rhombohedral F2 O2 U1 [R3̄m], sheet, 3 layers / LDA+SOC / electron affinity (EA): 7.1 eV
tetragonal Ag2 Be1 S4 Sn1 [I4̄2m], (100) face, 10.5 Å film / PBEsol / electron affinity (EA): 4.5 eV